Relaxed structures from a DFT study of these cases:
- solid Mo(iPr-amd)(C3H7N)Cl3 (C3H7N has SMILES CC(C)[N-2]); molecular crystal, hypothetical packing copied from the W analogue, an ordered model of a disordered crystal
- gaseous Mo(iPr-amd)(C3H7N)Cl3 (C3H7N has SMILES CC(C)[N-2]); hypothetical packing copied from the W analogue, an ordered model of a disordered crystal

They can include metastable forms, forms that only their symmetry keeps from distorting, and reference structures, such as a clean host or a free molecule. Many lattices were held, and may come from another functional.

The crystal (MoC11H24N3Cl3), relaxed in rev-vdW-DF2 with the lattice free:
{"group": "P2_1/c", "cell": {"a": 16.53, "b": 13.627, "c": 16.96, "beta": 113.75}, "sites": [["C", "4e", 0.0331, 0.1759, 0.8099], ["C", "4e", 0.0612, 0.105, 0.7587], ["C", "4e", 0.0852, 0.7461, 0.8222], ["C", "4e", 0.1006, 0.0661, 0.0073], ["C", "4e", 0.1032, 0.6485, 0.3548], ["C", "4e", 0.1369, 0.1321, 0.9563], ["C", "4e", 0.1699, 0.6849, 0.8483], ["C", "4e", 0.1749, 0.1737, 0.2529], ["C", "4e", 0.2022, 0.0081, 0.6192], ["C", "4e", 0.206, 0.2045, 0.0144], ["C", "4e", 0.2061, 0.5524, 0.1969], ["C", "4e", 0.2459, 0.0988, 0.303], ["C", "4e", 0.2749, 0.0384, 0.2429], ["C", "4e", 0.2908, 0.6138, 0.2357], ["C", "4e", 0.3244, 0.6178, 0.5059], ["C", "4e", 0.3343, 0.0661, 0.501], ["C", "4e", 0.3594, 0.1362, 0.4471], ["C", "4e", 0.4165, 0.5804, 0.5646], ["C", "4e", 0.4189, 0.5396, 0.6498], ["C", "4e", 0.4221, 0.659, 0.9054], ["C", "4e", 0.4872, 0.2047, 0.5748], ["C", "4e", 0.4933, 0.1892, 0.1057], ["Cl", "4e", 0.0008, 0.172, 0.5248], ["Cl", "4e", 0.0745, 0.083, 0.3872], ["Cl", "4e", 0.1306, 0.6727, 0.6141], ["Cl", "4e", 0.3269, 0.1178, 0.8825], ["Cl", "4e", 0.375, 0.2081, 0.726], ["Cl", "4e", 0.4911, 0.6253, 0.1474], ["H", "4e", 0.0063, 0.0557, 0.7206], ["H", "4e", 0.0419, 0.6049, 0.3296], ["H", "4e", 0.0434, 0.7123, 0.8515], ["H", "4e", 0.0513, 0.0145, 0.9645], ["H", "4e", 0.0686, 0.1108, 0.0409], ["H", "4e", 0.0818, 0.1435, 0.7127], ["H", "4e", 0.1165, 0.0604, 0.8014], ["H", "4e", 0.1168, 0.1355, 0.2055], ["H", "4e", 0.129, 0.6485, 0.4256], ["H", "4e", 0.1396, 0.0485, 0.5896], ["H", "4e", 0.1519, 0.6129, 0.3349], ["H", "4e", 0.1542, 0.2146, 0.2974], ["H", "4e", 0.1544, 0.0234, 0.0553], ["H", "4e", 0.1546, 0.6085, 0.8258], ["H", "4e", 0.1689, 0.0857, 0.9235], ["H", "4e", 0.177, 0.2467, 0.5478], ["H", "4e", 0.2003, 0.2255, 0.2185], ["H", "4e", 0.2036, 0.5019, 0.2472], ["H", "4e", 0.2045, 0.6843, 0.9191], ["H", "4e", 0.2083, 0.5407, 0.0701], ["H", "4e", 0.2139, 0.7156, 0.8202], ["H", "4e", 0.2184, 0.0492, 0.3375], ["H", "4e", 0.2191, 0.5059, 0.6994], ["H", "4e", 0.2319, 0.2495, 0.9759], ["H", "4e", 0.2573, 0.0607, 0.6414], ["H", "4e", 0.2615, 0.1642, 0.0631], ["H", "4e", 0.2754, 0.0238, 0.4618], ["H", "4e", 0.2773, 0.5564, 0.4915], ["H", "4e", 0.293, 0.6561, 0.2918], ["H", "4e", 0.2954, 0.6651, 0.1875], ["H", "4e", 0.2975, 0.0878, 0.2047], ["H", "4e", 0.303, 0.6763, 0.538], ["H", "4e", 0.32, 0.1062, 0.5503], ["H", "4e", 0.3232, 0.6458, 0.4446], ["H", "4e", 0.3296, 0.511, 0.7797], ["H", "4e", 0.3479, 0.5638, 0.2567], ["H", "4e", 0.373, 0.0227, 0.1363], ["H", "4e", 0.3803, 0.6664, 0.8361], ["H", "4e", 0.389, 0.0148, 0.5352], ["H", "4e", 0.3891, 0.696, 0.9422], ["H", "4e", 0.398, 0.5966, 0.6837], ["H", "4e", 0.4268, 0.1574, 0.0852], ["H", "4e", 0.4281, 0.5804, 0.9221], ["H", "4e", 0.4366, 0.5223, 0.5301], ["H", "4e", 0.4542, 0.1619, 0.6085], ["H", "4e", 0.468, 0.6438, 0.4204], ["H", "4e", 0.475, 0.6871, 0.3234], ["H", "4e", 0.4854, 0.5143, 0.6922], ["Mo", "4e", 0.0421, 0.6932, 0.1257], ["Mo", "4e", 0.4319, 0.2373, 0.8768], ["N", "4e", 0.0354, 0.7429, 0.7285], ["N", "4e", 0.0643, 0.1866, 0.8929], ["N", "4e", 0.1299, 0.6142, 0.1702], ["N", "4e", 0.3222, 0.1505, 0.3644], ["N", "4e", 0.432, 0.1988, 0.4822], ["N", "4e", 0.4809, 0.6568, 0.5846]]}

A free molecule (11 C, 3 Cl, 24 H, 1 Mo and 3 N atoms), relaxed in rev-vdW-DF2:
42
pbc="F F F"
H 1.552 1.498 3.272
H 3.08 0.975 4.037
H 1.752 -0.199 3.784
H 4.296 -1.062 1.077
H 4.741 -0.494 2.716
H 3.452 -1.719 2.505
H 1.362 2.676 -1.053
H 1.529 2.444 0.706
H 0.84 3.962 0.079
H -2.177 2.049 1.39
H -1.186 3.519 1.635
H -0.567 1.91 2.123
H -3.218 -2.562 -0.392
H -1.739 -3.524 -0.622
H -3.13 -3.757 -1.723
H -0.697 -1.791 -3.842
H -1.651 -3.303 -3.75
H -0.23 -3.064 -2.689
H -3.287 0.449 -2.347
H -2.179 1.831 -2.529
H -3.133 1.65 -1.039
H 3.337 1.207 1.54
H -1.135 2.815 -0.76
H -2.843 -1.447 -2.603
Cl 1.782 -0.444 -1.974
Cl -0.962 -1.26 1.776
Cl 1.153 -3.03 -0.03
N 1.823 -0.106 1.103
N -0.505 0.866 -0.396
N -1.238 -0.978 -1.325
C 2.271 0.671 3.356
C 3.906 -0.815 2.074
C 0.891 2.874 -0.079
C -1.153 2.452 1.365
C -2.558 -3.013 -1.148
C -1.087 -2.563 -3.162
C -2.582 1.095 -1.814
C 2.864 0.309 1.987
C -0.516 2.28 -0.019
C -1.997 -1.947 -2.095
C -1.471 0.295 -1.203
Mo 0.611 -0.752 0.068

A free molecule (11 C, 3 Cl, 24 H, 1 Mo and 3 N atoms), relaxed in rev-vdW-DF2:
42
pbc="F F F"
H 1.456 -0.16 3.913
H 3.201 0.088 4.226
H 2.631 -1.408 3.424
H 4.101 0.586 0.543
H 4.798 0.538 2.192
H 4.206 -0.964 1.418
H 0.956 2.726 -1.45
H 1.668 2.342 0.129
H 0.861 3.918 -0.118
H -0.705 3.476 1.877
H 0.067 1.891 2.169
H -1.687 1.98 1.917
H -3.392 -2.503 -0.415
H -1.933 -3.503 -0.614
H -3.296 -3.682 -1.759
H -1.746 -3.245 -3.733
H -0.35 -3.056 -2.63
H -0.751 -1.759 -3.78
H -3.244 0.561 -2.422
H -2.136 1.956 -2.391
H -3.218 1.651 -1.013
H 2.473 1.442 2.26
H -1.32 2.783 -0.42
H -2.921 -1.369 -2.596
Cl 1.702 -0.512 -1.818
Cl -1.165 -1.321 1.834
Cl 0.978 -3.102 0.081
N 1.643 -0.15 1.257
N -0.59 0.837 -0.278
N -1.342 -0.962 -1.266
C 2.468 -0.324 3.517
C 4.025 0.115 1.533
C 0.824 2.846 -0.365
C -0.724 2.409 1.607
C -2.722 -2.962 -1.157
C -1.18 -2.527 -3.121
C -2.594 1.163 -1.779
C 2.639 0.351 2.149
C -0.507 2.248 0.1
C -2.104 -1.899 -2.072
C -1.537 0.317 -1.137
Mo 0.471 -0.816 0.189
